Computed values

## Ti5TaN6 (C2/m, no. 12)
r2SCAN results
mass per unit volume: 7.20 g/cm3
energy above the lowest-energy combination of other phases: 39 meV per atom
cohesive energy per atom: 6.82 eV per atom
Fermi-level density of states: 0.43 per eV per atom

## TiCrC2 (R-3m, no. 166)
PBEsol results
mass per unit volume: 5.76 g/cm3
energy above the lowest-energy combination of other phases: 112 meV per atom
Fermi-level density of states: 0.45 per eV per atom

## TaO (Pm-3m)
r2SCAN results
mass per unit volume: 13.17 g/cm3
energy above the lowest-energy combination of other phases: 23 meV per atom
cohesive energy per atom: 7.56 eV per atom
Fermi-level density of states: 0.27 per eV per atom

## NiPdSi2 (Pmc21, no. 26)
r2SCAN results
mass per unit volume: 6.88 g/cm3
energy above the lowest-energy combination of other phases: 31 meV per atom
Fermi-level density of states: 0.25 per eV per atom

## FeAl6 (Cmcm, no. 63)
OFR2 results
mass per unit volume: 3.53 g/cm3
Fermi-level density of states: 0.341 per eV per atom
measured: density 3.407 g/cm³ (X-ray)

## W2B (I4/mcm)
r2SCAN results
mass per unit volume: 17.09 g/cm3
energy above the lowest-energy combination of other phases: -13 meV per atom
cohesive energy per atom: 7.64 eV per atom
Fermi-level density of states: 0.54 per eV per atom
measured: density 17.13 g/cm³ (X-ray density)

## Sr3V2O7 (I4/mmm, no. 139)
r2SCAN+U results
mass per unit volume: 5.29 g/cm3
energy above the lowest-energy combination of other phases: -1 meV per atom

## SbPS4 (P-1)
r2SCAN+rVV10 results
mass per unit volume: 3.03 g/cm3
energy above the lowest-energy combination of other phases: -63 meV per atom
cohesive energy per atom: 3.43 eV per atom

## wurtzite CdTe
r2SCAN results
mass per unit volume: 5.65 g/cm3
energy above the lowest-energy combination of other phases: -331 meV per atom
cohesive energy per atom: 2.24 eV per atom
measured: density 5.9 g/cm³ (wurtzite, 300 K); CdTe (F-43m): cohesive energy 2.06 eV per atom (heats of formation)

## SiNF (Pmn21, no. 31)
r2SCAN+rVV10 results
mass per unit volume: 3.01 g/cm3
energy above the lowest-energy combination of other phases: 13 meV per atom
cohesive energy per atom: 5.71 eV per atom

## La3VO6 (Cmc21)
r2SCAN+U results
mass per unit volume: 5.85 g/cm3
energy above the lowest-energy combination of other phases: 64 meV per atom

## HfTi2N (Cmmm, no. 65)
r2SCAN results
mass per unit volume: 8.07 g/cm3
energy above the lowest-energy combination of other phases: -24 meV per atom
cohesive energy per atom: 6.25 eV per atom
Fermi-level density of states: 0.39 per eV per atom

## Ba2Rh3Sn5 (Ibam, no. 72)
r2SCAN results
mass per unit volume: 8.00 g/cm3
energy above the lowest-energy combination of other phases: 36 meV per atom
cohesive energy per atom: 4.29 eV per atom
Fermi-level density of states: 0.56 per eV per atom

## ZrSn2Se4 (Pbam, no. 55), NSP calculation
r2SCAN+rVV10 results
mass per unit volume: 5.10 g/cm3
cohesive energy per atom: 4.27 eV per atom

## SbSBr (Pnma, no. 62)
r2SCAN+rVV10 results
mass per unit volume: 4.83 g/cm3
energy above the lowest-energy combination of other phases: -46 meV per atom
cohesive energy per atom: 2.97 eV per atom
measured: density 4.94 g/cm³ (298 K, X-ray)

## MnNi7 (Fm-3m, no. 225)
r2SCAN results
mass per unit volume: 8.92 g/cm3
energy above the lowest-energy combination of other phases: 17 meV per atom
cohesive energy per atom: 4.56 eV per atom
Fermi-level density of states: 0.92 per eV per atom

## BaY2NiO5 (Immm, no. 71)
r2SCAN+U results
mass per unit volume: 6.11 g/cm3
energy above the lowest-energy combination of other phases: 9 meV per atom

## Ca2Sn3O8 (C2/m, no. 12)
r2SCAN results
mass per unit volume: 5.20 g/cm3
energy above the lowest-energy combination of other phases: 17 meV per atom
cohesive energy per atom: 5.16 eV per atom

## Sc3Ni2Zn3 (P-62m, no. 189)
r2SCAN results
mass per unit volume: 5.65 g/cm3
energy above the lowest-energy combination of other phases: 45 meV per atom
cohesive energy per atom: 3.64 eV per atom
Fermi-level density of states: 0.64 per eV per atom

## Sr5Ti5O13 (P4/m, no. 83)
r2SCAN results
mass per unit volume: 4.94 g/cm3
energy above the lowest-energy combination of other phases: 48 meV per atom
cohesive energy per atom: 6.25 eV per atom
Fermi-level density of states: 0.16 per eV per atom

## tsumoite (BiTe)
r2SCAN+rVV10 results
mass per unit volume: 8.00 g/cm3
energy above the lowest-energy combination of other phases: 4 meV per atom
cohesive energy per atom: 2.75 eV per atom
Fermi-level density of states: 0.02 per eV per atom
measured: density 8.23 g/cm³ (tsumoite)

## BaSr2Br6 (P-31m, no. 162)
r2SCAN results
mass per unit volume: 3.62 g/cm3
energy above the lowest-energy combination of other phases: 49 meV per atom
cohesive energy per atom: 3.93 eV per atom

## phase Egg (AlSiO3(OH))
r2SCAN+rVV10 results
mass per unit volume: 3.75 g/cm3
energy above the lowest-energy combination of other phases: 44 meV per atom
cohesive energy per atom: 5.91 eV per atom
measured: density 3.84 g/cm³ (phase Egg)

## BiScO3 (R3c, no. 161)
r2SCAN+rVV10 results
mass per unit volume: 7.40 g/cm3
energy above the lowest-energy combination of other phases: 21 meV per atom
cohesive energy per atom: 5.67 eV per atom

## CsAsCl4 (Pbcm, no. 57)
r2SCAN results
mass per unit volume: 2.85 g/cm3
energy above the lowest-energy combination of other phases: 36 meV per atom
cohesive energy per atom: 2.80 eV per atom

## PrMnRhSi2 (I-4m2, no. 119)
r2SCAN results
mass per unit volume: 6.78 g/cm3
energy above the lowest-energy combination of other phases: -16 meV per atom
Fermi-level density of states: 0.37 per eV per atom

## NdCo9Ga4 (I4/mcm)
r2SCAN results
mass per unit volume: 8.46 g/cm3
energy above the lowest-energy combination of other phases: 56 meV per atom
Fermi-level density of states: 0.84 per eV per atom

## Ba6PuO8 (Fm-3m, no. 225)
r2SCAN results
mass per unit volume: 6.15 g/cm3
cohesive energy per atom: 5.47 eV per atom

## fcc Ir (Fm-3m)
r2SCAN results
mass per unit volume: 22.47 g/cm3
energy above the lowest-energy combination of other phases: 0 meV per atom
cohesive energy per atom: 7.12 eV per atom
Fermi-level density of states: 0.87 per eV per atom
measured: density 22.5 g/cm³ (cubic), cohesive energy 6.94 eV per atom (0 K)

## CuTi2O5 (C2/c, no. 15)
r2SCAN+U results
mass per unit volume: 4.68 g/cm3
energy above the lowest-energy combination of other phases: 57 meV per atom

## LaAuSb2 (P4/nmm, no. 129)
rev-vdW-DF2 results
mass per unit volume: 9.23 g/cm3
energy above the lowest-energy combination of other phases: 26 meV per atom
Fermi-level density of states: 0.42 per eV per atom

## TiNb2C3 (C2/m, no. 12)
r2SCAN results
mass per unit volume: 6.85 g/cm3
energy above the lowest-energy combination of other phases: -2 meV per atom
cohesive energy per atom: 7.51 eV per atom
Fermi-level density of states: 0.31 per eV per atom